Calculated properties

rev-vdW-DF2 run on an adlayer of NH2 on Si-terminated IrSi(011) (axes b < a < c), 1.57 nm² cell (remark: not checked against measurements; the surface itself rearranges; at best metastable in rev-vdW-DF2) finished: average formation energy per adsorbate at a coverage of 15.3 nm⁻², relative to gas-phase NH3 and H2 = 0.25 eV
r2SCAN+rVV10//rev-vdW-DF2 run on adlayer of hfac on Ir(211), 1.82 nm² cell, hfac: hexafluoroacetylacetonate (remark: not checked against measurements; a forced packing, past saturation) finished: average formation energy ΔE_form per adsorbed species at 3.3 adsorbates/nm², with gaseous H2O, CH4, HF and H2 as references = 9.28 eV, average formation energy ΔE_form per adsorbed species at 3.8 adsorbates/nm², with gaseous H2O, CH4, HF and H2 as references = 10.04 eV
RPBE//rev-vdW-DF2 run on P adatom overlayer on Cu(111), supercell area of 0.9 nm² finished: average formation energy per adsorbate at a coverage of 1.1 nm⁻², relative to gas-phase PH3 and H2 = -0.06 eV, average formation energy per adsorbate at a coverage of 4.4 nm⁻², relative to gas-phase PH3 and H2 = -0.28 eV, average formation energy per adsorbate at a coverage of 6.7 nm⁻², relative to gas-phase PH3 and H2 = -0.27 eV, average formation energy per adsorbate at a coverage of 8.9 nm⁻², relative to gas-phase PH3 and H2 = -0.23 eV, average formation energy per adsorbate at a coverage of 11.1 nm⁻², relative to gas-phase PH3 and H2 = -0.17 eV, average formation energy per adsorbate at a coverage of 13.3 nm⁻², relative to gas-phase PH3 and H2 = -0.13 eV
RPBE//rev-vdW-DF2 run on adsorbed layer of OH on Si-terminated NbSi2(10-12), supercell area of 1.53 nm² (remark: not checked against measurements) finished: average formation energy per adsorbate at a coverage of 0.7 nm⁻², relative to gas-phase H2O and H2 = -0.83 eV, average formation energy per adsorbate at a coverage of 2.0 nm⁻², relative to gas-phase H2O and H2 = -0.83 eV, average formation energy per adsorbate at a coverage of 3.9 nm⁻², relative to gas-phase H2O and H2 = -0.73 eV
RPBE//rev-vdW-DF2 run on Cp adlayer on Al-terminated Al3Ti(110), supercell area of 1.4 nm² (remark: not checked against measurements; lies above a mixture of thinner and denser layers in rev-vdW-DF2) finished: average formation energy per adsorbate at a coverage of 5.0 nm⁻², relative to gas-phase CH4 and H2 = 7.58 eV
optB88-vdW//rev-vdW-DF2 run on an adlayer of atomic Cl on Si-terminated tetragonal WSi2(112), 1.24 nm² cell (remark: not checked against measurements) finished: adlayer formation energy per adsorbate at 0.8/nm², with gas-phase Cl2 as the reference state = -2.43 eV, adlayer formation energy per adsorbate at 3.2/nm², with gas-phase Cl2 as the reference state = -2.38 eV, adlayer formation energy per adsorbate at 4.8/nm², with gas-phase Cl2 as the reference state = -2.34 eV
optB88-vdW//rev-vdW-DF2 run on Br adatom overlayer on W(110), supercell area of 1.14 nm² finished: adlayer formation energy per adsorbate at 0.9/nm², with gas-phase Br2 as the reference state = -2.62 eV, adlayer formation energy per adsorbate at 2.6/nm², with gas-phase Br2 as the reference state = -2.65 eV, adlayer formation energy per adsorbate at 3.5/nm², with gas-phase Br2 as the reference state = -2.66 eV, adlayer formation energy per adsorbate at 5.3/nm², with gas-phase Br2 as the reference state = -2.59 eV, adlayer formation energy per adsorbate at 7.0/nm², with gas-phase Br2 as the reference state = -2.46 eV, adlayer formation energy per adsorbate at 7.9/nm², with gas-phase Br2 as the reference state = -2.32 eV
optB88-vdW//rev-vdW-DF2 run on Si-terminated hexagonal MoSi2(10-11) surface with a layer of adsorbed N atoms, supercell area of 1.07 nm² (remark: not checked against measurements; the surface itself rearranges) finished: adlayer formation energy per adsorbate at 14.1/nm², with gas-phase N2 as the reference state = -1.08 eV
RPBE//rev-vdW-DF2 run on an adlayer of SiF on Si-terminated ZrSi2(021) (axes c < a < b), 0.92 nm² cell (remark: not checked against measurements; lies above a mixture of thinner and denser layers in rev-vdW-DF2) finished: Ē_f per adsorbate (θ = 13.1 nm⁻², zero of energy: HF(g), SiH4(g), H2(g)) = -0.54 eV
rev-vdW-DF2 run on CH3O-covered Si-terminated C54-TiSi2(111), supercell area of 1.36 nm² (remark: not checked against measurements; the surface itself rearranges; lies above a mixture of thinner and denser layers in rev-vdW-DF2) finished: Ē_f per adsorbate (θ = 4.4 nm⁻², zero of energy: CH4(g), H2O(g), H2(g)) = 0.03 eV
rev-vdW-DF2 run on an adlayer of atomic O on Al/Ni-terminated NiAl(110), 0.94 nm² cell (remark: not checked against measurements; the surface itself rearranges) finished: adlayer formation energy per adsorbate at 10.7/nm², with gas-phase O2 as the reference state = -3.47 eV, adlayer formation energy per adsorbate at 12.8/nm², with gas-phase O2 as the reference state = -3.41 eV, adlayer formation energy per adsorbate at 13.8/nm², with gas-phase O2 as the reference state = -3.33 eV
r2SCAN+rVV10//rev-vdW-DF2 run on C adatom overlayer on Ru(0001), supercell area of 1.02 nm² finished: average formation energy per adsorbate at a coverage of 13.8 nm⁻², relative to gas-phase CH4 and H2 = 2.57 eV, average formation energy per adsorbate at a coverage of 15.7 nm⁻², relative to gas-phase CH4 and H2 = 2.83 eV
RPBE//rev-vdW-DF2 run on an adlayer of NH2 on Rh(211), 1.07 nm² cell (remark: the surface itself rearranges; lies above a mixture of thinner and denser layers in rev-vdW-DF2) finished: average formation energy per adsorbate at a coverage of 13.1 nm⁻², relative to gas-phase NH3 and H2 = 0.66 eV
r2SCAN+rVV10//rev-vdW-DF2 run on an adlayer of atomic F on Al-terminated γ-TiAl(110), 1.37 nm² cell (remark: not checked against measurements; the slab's lower magnetic state isn't used) finished: adlayer formation energy per adsorbate at 0.7/nm², with gas-phase F2 as the reference state = -4.32 eV, adlayer formation energy per adsorbate at 11.0/nm², with gas-phase F2 as the reference state = -4.64 eV
optB88-vdW//rev-vdW-DF2 run on adsorbed layer of CH on Si-terminated Mo5Si3(110), supercell area of 1.01 nm² (remark: not checked against measurements) finished: average formation energy per adsorbate at a coverage of 1.0 nm⁻², relative to gas-phase CH4 and H2 = 0.96 eV, average formation energy per adsorbate at a coverage of 4.0 nm⁻², relative to gas-phase CH4 and H2 = 0.99 eV, average formation energy per adsorbate at a coverage of 6.0 nm⁻², relative to gas-phase CH4 and H2 = 1.03 eV, average formation energy per adsorbate at a coverage of 8.0 nm⁻², relative to gas-phase CH4 and H2 = 1.20 eV
r2SCAN+rVV10//rev-vdW-DF2 run on O-adatom-covered ε-TaN(10-11) (N-terminated), supercell area of 1.12 nm² (remark: not checked against measurements) finished: adlayer formation energy per adsorbate at 0.9/nm², with gas-phase O2 as the reference state = -4.91 eV, adlayer formation energy per adsorbate at 3.6/nm², with gas-phase O2 as the reference state = -4.84 eV, adlayer formation energy per adsorbate at 5.4/nm², with gas-phase O2 as the reference state = -4.50 eV
RPBE//rev-vdW-DF2 run on N(CH3)2 adsorbed on Al/Rh-terminated RhAl(110), supercell area of 1.01 nm² (remark: not checked against measurements; at best metastable in rev-vdW-DF2; a forced packing, past saturation; may be far too high, as forms that rebuild the surface were set aside) finished: Ē_f per adsorbate (θ = 7.9 nm⁻², zero of energy: CH4(g), NH3(g), H2(g)) = 4.84 eV
rev-vdW-DF2 run on Sc adatom layer on Al3Sc(111) terminated by both Al and Sc atoms, supercell area of 1.16 nm² (remark: not checked against measurements; lies above a mixture of thinner and denser layers in rev-vdW-DF2) finished: mean formation energy per adsorbate at 6.9 per nm², against Sc(s) = 0.11 eV
r2SCAN+rVV10//rev-vdW-DF2 run on Al3Ta(110) slab with Al termination and an adsorbed layer of Al atoms, supercell area of 1.4 nm² (remark: not checked against measurements) finished: mean formation energy per adsorbate at 0.7 per nm², against Al(s) = 0.34 eV, mean formation energy per adsorbate at 17.2 per nm², against Al(s) = -0.01 eV
RPBE//rev-vdW-DF2 run on F adatom overlayer on Co(0001), supercell area of 0.85 nm² (remark: not checked against measurements) finished: adlayer formation energy per adsorbate at 15.3/nm², with gas-phase F2 as the reference state = -2.50 eV, adlayer formation energy per adsorbate at 18.8/nm², with gas-phase F2 as the reference state = -2.24 eV
optB88-vdW//rev-vdW-DF2 run on atomic Cl adlayer on N/Ti-terminated TiN(100), supercell area of 1.07 nm² (remark: not checked against measurements; a forced packing, past saturation) finished: adlayer formation energy per adsorbate at 13.0/nm², with gas-phase Cl2 as the reference state = -1.32 eV, adlayer formation energy per adsorbate at 14.9/nm², with gas-phase Cl2 as the reference state = -0.76 eV
optB88-vdW//rev-vdW-DF2 run on acetylacetonate adsorbed on Mo(110), 1.12 nm² cell, acac: acetylacetonate (remark: not checked against measurements) finished: Ē_f per adsorbate (θ = 0.9 nm⁻², zero of energy: CH4(g), H2O(g), H2(g)) = 2.09 eV, Ē_f per adsorbate (θ = 1.8 nm⁻², zero of energy: CH4(g), H2O(g), H2(g)) = 1.94 eV, Ē_f per adsorbate (θ = 2.7 nm⁻², zero of energy: CH4(g), H2O(g), H2(g)) = 2.33 eV, Ē_f per adsorbate (θ = 3.6 nm⁻², zero of energy: CH4(g), H2O(g), H2(g)) = 2.72 eV
rev-vdW-DF2 run on adlayer of Me-amd on Al-terminated θ-CuAl2(001), 1.83 nm² cell, Me-amd: N,N'-dimethylacetamidinate (remark: not checked against measurements) finished: Ē_f per adsorbate (θ = 3.8 nm⁻², zero of energy: CH4(g), NH3(g), H2(g)) = 3.06 eV
optB88-vdW//rev-vdW-DF2 run on adlayer of MeCp on Sc/Si-terminated ScSi(010) (axes c < a < b), supercell area of 1.6 nm² (remark: not checked against measurements) finished: average formation energy per adsorbate at a coverage of 0.6 nm⁻², relative to gas-phase CH4 and H2 = 4.17 eV, average formation energy per adsorbate at a coverage of 1.3 nm⁻², relative to gas-phase CH4 and H2 = 4.14 eV, average formation energy per adsorbate at a coverage of 1.9 nm⁻², relative to gas-phase CH4 and H2 = 4.18 eV, average formation energy per adsorbate at a coverage of 2.5 nm⁻², relative to gas-phase CH4 and H2 = 4.25 eV, average formation energy per adsorbate at a coverage of 3.1 nm⁻², relative to gas-phase CH4 and H2 = 4.58 eV, average formation energy per adsorbate at a coverage of 4.4 nm⁻², relative to gas-phase CH4 and H2 = 5.12 eV